reduced-density amorphous InGaZnO<sub>4</sub> (ρ = 5.24 g cm⁻³), Zn atom (bonded to 4 O; 3.24 Å from the defect) at interstitial H (charge +1; as a hydroxyl; nearest metals In at 2.4 Å, In at 2.6 Å, Ga at 2.9 Å, Ga at 3.0 Å and Zn at 3.2 Å) by HSE06 on r²SCAN geometries (remark: such values missed their lab check; a learned potential made the glass) → C_Q(⁶⁷Zn) 23.1 MHz
a-InGaZnO (In:Ga:Zn = 5:1:6), Zn atom (bonded to 5 O at 1.89 to 2.49 Å), defect-free, quenched sample 3 by r²SCAN with semicore states (remark: such values missed their lab check; a learned potential made the glass) → C_Q(⁶⁷Zn) 33.0 MHz
amorphous In-Zn mixed oxide with a molar In-to-Zn ratio of 1:3, Zn atom (bonded to 4 O; 2.64 Å from the defect) (the lower in coupling of 2 such) at interstitial H (charge +1; as a hydroxyl; nearest metals Zn at 2.5 Å, Zn at 2.5 Å, Zn at 2.6 Å, Zn at 2.6 Å and Zn at 2.6 Å) by HSE06 on r²SCAN geometries (remark: such values missed their lab check; a learned potential made the glass; includes a lasting rearrangement of the glass) → C_Q(⁶⁷Zn) -27.5 MHz
amorphous In-Ga-Zn oxide (In:Ga:Zn = 5:1:3), Zn atom (bonded to 4 O; 3.56 Å from the defect) at interstitial H (charge +1; as a hydroxyl; nearest metals Zn at 2.2 Å, Ga at 2.5 Å, In at 2.7 Å, In at 2.7 Å and In at 2.7 Å) by LAK on r²SCAN geometries (remark: such values missed their lab check; a learned potential made the glass; the structure isn't a minimum in HSE06) → C_Q(⁶⁷Zn) 17.6 MHz
a-InGaZnO (In:Ga:Zn = 1:1:2), Zn atom (bonded to 5 O at 2.01 to 2.17 Å), defect-free, quenched sample 1 by HSE06 on r²SCAN geometries (remark: such values missed their lab check; a learned potential made the glass; the sign means little, as η is near 1) → C_Q(⁶⁷Zn) -17.5 MHz
amorphous In-Zn oxide (In:Zn = 1:5), Zn atom (bonded to 4 O; 3.67 Å from the defect) at an O vacancy holding one H (charge +1; as H on metal; the missing O was bonded to 4 Zn; nearest metals Zn at 2.0 Å, Zn at 2.1 Å, Zn at 2.2 Å, Zn at 2.6 Å and Zn at 3.6 Å) by r²SCAN (remark: such values missed their lab check; a learned potential made the glass; includes a lasting rearrangement of the glass; the sign means little, as η is near 1) → C_Q(⁶⁷Zn) 18.9 MHz, quadrupolar asymmetry parameter η<sub>Q</sub> 0.93
a-InGaZnO (In:Ga:Zn = 10:1:1), Zn atom (bonded to 4 O; to 5 O without the defect; 3.96 Å from the defect) at an O vacancy (charge 0; the missing O was bonded to 2 In and 1 Ga; nearest metals In at 1.7 Å, In at 1.8 Å, Ga at 2.2 Å, In at 3.6 Å and Zn at 3.8 Å) by LAK on r²SCAN geometries (remark: such values missed their lab check; a learned potential made the glass; it may ionize in a larger cell) → C_Q(⁶⁷Zn) 31.8 MHz
amorphous In-Ga-Zn oxide (In:Ga:Zn = 2:1:2), Zn atom (bonded to 5 O; to 4 O without the defect; 3.27 Å from the defect) at an O vacancy holding one H (charge -1; as H on metal; the missing O was bonded to 1 In, 1 Ga and 2 Zn; nearest metals Ga at 1.5 Å, In at 1.9 Å, Zn at 2.2 Å, In at 3.0 Å and In at 3.6 Å) by HSE06 on r²SCAN geometries (remark: such values missed their lab check; a learned potential made the glass; metals trap two of the electrons, and in HSE06 such forms are almost never as stable as charge +1; the sign means little, as η is near 1) → C_Q(⁶⁷Zn) 19.0 MHz
a-InGaZnO (In:Ga:Zn = 1:3:6), Zn atom (bonded to 4 O; to 3 O without the defect; 3.98 Å from the defect) at an O vacancy (charge 0; the missing O was bonded to 1 Ga and 3 Zn; nearest metals Zn at 1.4 Å, Zn at 1.6 Å, Zn at 2.0 Å, Ga at 2.5 Å and Zn at 2.9 Å) by r²SCAN (remark: such values missed their lab check; a learned potential made the glass) → C_Q(⁶⁷Zn) 40.6 MHz, quadrupolar asymmetry parameter η<sub>Q</sub> 0.14
amorphous In-Zn oxide (In:Zn = 1:2), Zn atom (bonded to 4 O at 1.95 to 1.99 Å), defect-free, quenched sample 1 by LAK on r²SCAN geometries (remark: such values missed their lab check; a learned potential made the glass) → C_Q(⁶⁷Zn) 6.9 MHz
amorphous Ga-Zn mixed oxide with a molar Ga-to-Zn ratio of 2:1, Zn atom (bonded to 3 O; 3.64 Å from the defect) at interstitial H (charge -1; as H on metal; nearest metals Ga at 1.7 Å, Ga at 1.8 Å, Ga at 3.2 Å, Ga at 3.3 Å and Ga at 3.6 Å) by LAK on r²SCAN geometries (remark: such values missed their lab check; a learned potential made the glass; usually not the lowest form at this charge; includes a lasting rearrangement of the glass) → C_Q(⁶⁷Zn) 57.0 MHz
a-InGaZnO (In:Ga:Zn = 1:1:4), Zn atom (bonded to 4 O at 1.96 to 1.99 Å), defect-free, quenched sample 3 by LAK on r²SCAN geometries (remark: such values missed their lab check; a learned potential made the glass) → C_Q(⁶⁷Zn) 14.5 MHz
a-InGaZnO (In:Ga:Zn = 3:1:2), Zn atom (bonded to 4 O; 3.15 Å from the defect) at interstitial H (charge -1; as a hydroxyl; nearest metals Zn at 2.4 Å, Zn at 2.4 Å, Zn at 2.6 Å, In at 2.6 Å and In at 2.7 Å) by LAK on r²SCAN geometries (remark: such values missed their lab check; a learned potential made the glass; it may ionize in a larger cell; metals trap two of the electrons, and in HSE06 such forms are almost never as stable as charge +1) → C_Q(⁶⁷Zn) 8.9 MHz
a-InGaZnO (In:Ga:Zn = 4:2:3), Zn atom (bonded to 4 O at 1.91 to 2.00 Å) (the higher in coupling of 2 such), defect-free, quenched sample 3 by LAK on r²SCAN geometries (remark: such values missed their lab check; a learned potential made the glass) → C_Q(⁶⁷Zn) 18.5 MHz
a-InGaZnO (In:Ga:Zn = 2:1:1), Zn atom (with a share of the trapped electrons; neighbours O at 1.92, 2.00 and 2.18 Å; nearest metal Ga at 2.34 Å; 4.05 Å from the defect) at interstitial H (charge -1; as a hydroxyl; nearest metals Ga at 2.4 Å, In at 2.7 Å, In at 2.7 Å, In at 2.8 Å and In at 2.8 Å) by HSE06 on r²SCAN geometries (remark: such values missed their lab check; a learned potential made the glass; metals trap two of the electrons, and in HSE06 such forms are almost never as stable as charge +1; the sign means little, as η is near 1) → C_Q(⁶⁷Zn) -27.3 MHz, quadrupolar asymmetry parameter η<sub>Q</sub> 0.95
amorphous In-Ga-Zn oxide (In:Ga:Zn = 1:4:1), Zn atom (bonded to 4 O at 1.90 to 1.98 Å), defect-free, quenched sample 2 by r²SCAN with semicore states (remark: such values missed their lab check; a learned potential made the glass) → C_Q(⁶⁷Zn) 15.1 MHz
amorphous Ga-Zn oxide (Ga:Zn = 1:2), Zn atom (bonded to 4 O; 2.83 Å from the defect) at interstitial H (charge +1; as a hydroxyl; nearest metals Ga at 2.4 Å, Zn at 2.5 Å, Zn at 2.5 Å, Zn at 2.6 Å and Zn at 2.8 Å) by r²SCAN (remark: such values missed their lab check; a learned potential made the glass; includes a lasting rearrangement of the glass) → C_Q(⁶⁷Zn) 17.6 MHz, quadrupolar asymmetry parameter η<sub>Q</sub> 0.26
amorphous Ga-Zn mixed oxide with a molar Ga-to-Zn ratio of 1:1, Zn atom (bonded to 4 O; 2.92 Å from the defect) at an O vacancy holding two H (charge 0; as two H on metals; the missing O was bonded to 2 Ga and 1 Zn; nearest metals Ga at 1.8 Å, Zn at 1.9 Å, Ga at 2.2 Å, Zn at 3.2 Å and Ga at 3.2 Å) by HSE06 on r²SCAN geometries (remark: such values missed their lab check; a learned potential made the glass) → C_Q(⁶⁷Zn) -29.2 MHz
amorphous Ga-Zn oxide (Ga:Zn = 1:5), Zn atom (bonded to 4 O; 3.67 Å from the defect) at an O vacancy holding one H (charge +1; as H on metal; the missing O was bonded to 4 Zn; nearest metals Zn at 1.7 Å, Zn at 2.1 Å, Zn at 2.8 Å, Zn at 3.2 Å and Zn at 3.6 Å) by HSE06 on r²SCAN geometries (remark: such values missed their lab check; a learned potential made the glass; includes a lasting rearrangement of the glass) → C_Q(⁶⁷Zn) -13.0 MHz
a-InGaZnO (In:Ga:Zn = 1:3:2), Zn atom (bonded to 4 O at 1.90 to 2.00 Å), defect-free, quenched sample 3 by HSE06 on r²SCAN geometries (remark: such values missed their lab check; a learned potential made the glass) → C_Q(⁶⁷Zn) 19.1 MHz
a-InGaZnO (In:Ga:Zn = 2:2:1), Zn atom (bonded to 4 O; 2.39 Å from the defect) at interstitial H (charge -1; as a hydroxyl; nearest metals Zn at 2.4 Å, Zn at 2.5 Å, In at 2.8 Å, In at 2.9 Å and In at 2.9 Å) by r²SCAN (remark: such values missed their lab check; a learned potential made the glass; metals trap two of the electrons, and in HSE06 such forms are almost never as stable as charge +1; includes a lasting rearrangement of the glass) → C_Q(⁶⁷Zn) 18.9 MHz, quadrupolar asymmetry parameter η<sub>Q</sub> 0.52